Computed values

[r2SCAN] trigonal Ce2O6Zr in P-3m1: heat of formation = -3.7 eV per atom
[r2SCAN+rVV10] orthorhombic AlCuNb in Imma: heat of formation = -0.4 eV per atom
[PBEsol] monoclinic BaBiNaS3 in P2_1/m: heat of formation = -1.1 eV per atom
[rev-vdW-DF2] monoclinic MoPt2Se3Te3 in Cm: heat of formation = -0.2 eV per atom
[mBEEF] rhombohedral Ag3Ba4Rh in R-3m: heat of formation = -0.3 eV per atom
[r2SCAN+rVV10] TiRh2Al5 in P2/m: heat of formation = -0.5 eV per atom
[r2SCAN+D3(BJ)] trigonal SSe5Ti2V in P3m1: heat of formation = -1.2 eV per atom
[PET-OMat-S (machine-learned potential)] orthorhombic LaMn2NSn2 in Cmmm: heat of formation = -0.3 eV per atom
[rev-vdW-DF2] monoclinic Hf3S2Se10Zr3 in Cm: heat of formation = -1.4 eV per atom
[PET-OMat-S (machine-learned potential)] tetragonal Ag4HfSc5 in P4/mmm: heat of formation = -0.2 eV per atom
[PBEsol] monoclinic AsB4N2P in Cm: heat of formation = -0.1 eV per atom
[r2SCAN] orthorhombic O6Pt3Re in Cmmm: heat of formation = -0.6 eV per atom
[r2SCAN+rVV10] trigonal As2BaO8Ti in P-3 (remark: doubtful: it includes the strain energy of another functional's geometry): heat of formation = -2.3 eV per atom
[PBEsol] tetragonal Fe4Mn4Ni in I4/mmm: heat of formation = 0.1 eV per atom
[vdW-DF-C09] cubic CsN2Sb in Fd-3m: heat of formation = 0.3 eV per atom
[PBEsol] orthorhombic InSc5SnZr in Amm2: heat of formation = -0.4 eV per atom
[r2SCAN] tetragonal Ag3Al2InSe6 in I-42d: heat of formation = -0.7 eV per atom
[vdW-DF3-opt1] rhombohedral N3ScW in R3c: heat of formation = -1.2 eV per atom
[RPA@r2SCAN] trigonal AsHgP in P3m1 (remark: doubtful: it includes the strain energy of another functional's geometry): heat of formation = 0.1 eV per atom
[AM05] rhombohedral PbTe2Zn in R-3m (remark: doubtful: it includes the strain energy of another functional's geometry): heat of formation = -0.2 eV per atom
[WC] rhombohedral F6MoV in R-3 (remark: doubtful: it includes the strain energy of another functional's geometry): heat of formation = -2.5 eV per atom
[SevenNet-0+D3(BJ) (machine-learned potential)] orthorhombic BrGaS in Amm2 (remark: doubtful: it relaxed to a cell whose proportions differ from the given one's by over 8%): heat of formation = -0.8 eV per atom
[PBEsol] trigonal FeIrNi6 in P-3m1: heat of formation = 0.0 eV per atom
[SCAN] GaAl4P5 in I-4m2: heat of formation = -0.7 eV per atom
[PBEsol] tetragonal NbSbTe in P4/nmm: heat of formation = 0.0 eV per atom
[WC] CaPt3B in P4mm (remark: doubtful: it includes the strain energy of another functional's geometry): heat of formation = -0.7 eV per atom
[r2SCAN] MgHg4S2Se3 in R3m: heat of formation = -0.5 eV per atom
[RPA@PBEsol] tetragonal CoCuTi in I4mm (remark: doubtful: it includes the strain energy of another functional's geometry): heat of formation = -0.2 eV per atom
[PET-OMat-S (machine-learned potential)] tetragonal Au4CoCuNi2 in P4mm: heat of formation = 0.1 eV per atom
[r2SCAN] monoclinic Cl6RbTa in C2/m: heat of formation = -1.8 eV per atom; vs measured: Cl6RbTa (phase not stated): formation enthalpy -1363.9 kJ/mol (single crystal, 298 K)
[HSE06] trigonal As2Ga3InSb2 in P3m1 (remark: doubtful: it includes the strain energy of another functional's geometry): heat of formation = -0.3 eV per atom
[LDA] monoclinic IrPdPt2Si4 in Pm: heat of formation = -0.7 eV per atom